Computed values

Ba2SrRu3O9 (#123); MACE-MPA-0 (machine-learned potential); bulk modulus B: 162 GPa
Ni2AuSn (Fm-3m); MACE-MPA-0 (machine-learned potential); bulk modulus B: 157 GPa
LiTi3S6 (#164); PBE+D3(BJ); bulk modulus B: 54 GPa
copper (Cu) (#225); PBE; bulk modulus B: 141 GPa; vs lab value: bulk modulus = 140 GPa (293 K, soft)
Cs2HgTe (#225); r2SCAN; bulk modulus B: 13 GPa
InGa2As3 (#119); PET-OMat-S (machine-learned potential); bulk modulus B: 55 GPa
TiNi2Zn (#47); optB88-vdW; bulk modulus B: 175 GPa
IrPt3Si4 (#6); PET-OMat-S (machine-learned potential); bulk modulus B: 187 GPa
CoPt2Ni (#8); PET-OMat-S (machine-learned potential); bulk modulus B: 186 GPa
YSc6InN8 (#12); PET-OMAD-S (machine-learned potential); bulk modulus B: 192 GPa
Tl (P63/mmc); PBE; bulk modulus B: 27 GPa; vs lab value: bulk modulus = 35.9 GPa (300 K)
HfVN2 (#123); MACE-MPA-0 (machine-learned potential); bulk modulus B: 239 GPa